Computed values

Compound & Symmetry & System & Theory & out-of-plane strain normal to (0001) [%] \\
\hline
wurtzite AlSb & P63mc & +1.5% biaxial strain in the (0001) plane & PBEsol & -0.713 \\
Ta3Nb3CN2 & P3m1 & under biaxial strain of -1.5% in the (0001) plane & PBEsol & 1.295 \\
ScInGa2O6 & P3m1 & -0.5% biaxial strain in the (0001) plane & PBEsol & 0.375 \\
ordered KCl0.75Br0.25 & R-3m & under biaxial strain of +2% in the (0001) plane & PBEsol & -2.151 \\
Ti3C2Si & P63/mmc & -0.8% biaxial strain in the (0001) plane & PBE & 0.454 \\
VSnPtSe6 & P3m1 & +1% biaxial strain in the (0001) plane & rev-vdW-DF2 & -1.300 \\
HfMoFe2Sb2 & R3m & under biaxial strain of +1.5% in the (0001) plane & PBEsol & -1.338 \\
GeBiSbS4 & R3m & under biaxial strain of -1% in the (0001) plane & rev-vdW-DF2 & 1.069 \\
HfSnSSe3 & P3m1 & under biaxial strain of -1.5% in the (0001) plane & PBE+D3(BJ) & 0.817 \\
ordered W0.25Mo0.75S2 & P-6m2 & under biaxial strain of +1% in the (0001) plane & PBE+D3(BJ) & -0.336 \\
AuAg3In2 & P-6m2 & +1.2% biaxial strain in the (0001) plane & PBEsol & -0.646 \\
ScZnInO4 & R3m & +2% biaxial strain in the (0001) plane & PBEsol & -1.783 \\
In5GaPAs5 & P3m1 & under biaxial strain of +1.5% in the (0001) plane & PBEsol & -1.002 \\
Ti3Al3C5 & P6_3/mmc & under biaxial strain of +2% in the (0001) plane & r2SCAN & -0.982 \\
ordered Ge0.25Si0.75C & P3m1 & under biaxial strain of -1.5% in the (0001) plane & PBEsol & 0.346 \\
LiRh & P-6m2 & -3% biaxial strain in the (0001) plane & PBEsol & 0.824 \\